Simulation summary

Compound; Symmetry; System; Theory; Remark; Result
SrSnSe2; Cm, no. 8; -; r2SCAN+rVV10; -; "upper limit on the depth of the polar energy well 10.8 meV/atom; nonpolar reference energy per atom above the polar state 10.8 meV/atom"
ordered Cd0.5Zn0.5Te0.25Se0.75; C2, no. 5; n-type carriers; HSE06 + spin-orbit coupling; -; "Seebeck coefficient at 600 K and a carrier concentration of 1e+18 cm⁻³ -316 uV/K; Seebeck coefficient at 600 K and a carrier concentration of 1e+19 cm⁻³ -140 uV/K; Seebeck coefficient at 600 K and a carrier concentration of 1e+20 cm⁻³ -43 uV/K"
C3H8ON2; Fdd2; -; r2SCAN and r2SCAN+rVV10; -; "ε∞ 2.35; ε0 − ε∞ 0.77; refr. index 1.53; optical anisotropy Δn 0.066; reflectivity below the band gap 0.044; electronic polarizability 8.75 Å³ per formula unit"
Cu2Sc2Ge4O13; P2_1/m, no. 11; evaluated at temperature T = 300 K; r²SCAN; -; "cubic anharmonic force as a percentage of the harmonic force at classical thermal displacements 15; percentage contribution of four-phonon processes to the scattering of heat-carrying phonons 17; coherence contribution to lattice thermal conductivity in percent 17"
formicaite (C2H2CaO4); -; -; r2SCAN+rVV10 and r2SCAN; -; "elastic stiffness constant C11 115 GPa; elastic stiffness constant C12 10.8 GPa; elastic stiffness constant C13 21.1 GPa; elastic stiffness constant C33 37.1 GPa; elastic stiffness constant C44 7.1 GPa; elastic stiffness constant C66 3.7 GPa"
CaAuScSe3; P2_1/m, no. 11; p-type carriers; r2SCAN + spin-orbit coupling; The undoped crystal's own electrons and holes change the coefficient by 10 μV/K or more up to 10¹⁹ per cm³ at 300 K, up to 10²⁰ at 600 K and up to 10²⁰ at 900 K, and the second set's often at heavier doping and lower temperature too. Those values hang on the gap, and on giving electrons and holes the same relaxation time. r2SCAN usually makes a gap too narrow. HSE06 gives these bands a gap of 0.18 eV; "Seebeck coefficient at 300 K and a carrier concentration of 1e+18 cm⁻³ 35 uV/K; Seebeck coefficient at 300 K and a carrier concentration of 1e+19 cm⁻³ 74 uV/K; Seebeck coefficient at 300 K and a carrier concentration of 1e+20 cm⁻³ 92 uV/K; Seebeck coefficient at 300 K and a carrier concentration of 1e+21 cm⁻³ 2 uV/K"
BaSrMgSb2; Cmc2_1, no. 36; -; r2SCAN+rVV10 and r2SCAN; -; "vibrational frequency with the highest IR intensity 136 cm^-1; highest infrared intensity among the vibrational modes 213 km/mol; total infrared absorption intensity 1123 km/mol; frequency of the highest polar LO mode 261 cm^-1"
GdPd2Si2; I4/mmm, no. 139; -; r²SCAN; -; "Gd c-axis RMS displacement at 298 K 0.076 Å; rms displacement of Gd perpendicular to c at 298 K 0.076 Å; Pd c-axis RMS displacement at 298 K 0.081 Å; rms displacement of Pd perpendicular to c at 298 K 0.079 Å; Si c-axis RMS displacement at 298 K 0.075 Å; rms displacement of Si perpendicular to c at 298 K 0.078 Å"
Pb2MgTeO6; Fm-3m; -; r²SCAN; has imaginary modes; "largest imaginary phonon frequency -104 cm^-1; upper limit of the phonon spectrum 769 cm^-1"
Na2ZnSi3O8; P2_1, no. 4; -; r²SCAN; -; frequency of the highest polar LO mode 1167 cm^-1
BaCaPb; Pnma; -; r²SCAN; -; "root-mean-square displacement of Ba along one axis at 298 K 0.130 Å; root-mean-square displacement of Ca along one axis at 298 K 0.122 Å; root-mean-square displacement of Pb along one axis at 298 K 0.115 Å"
6H-BaTcO3; -; -; r²SCAN; without LO-TO splitting; maximum zone-center phonon frequency (no LO-TO splitting) 740 cm^-1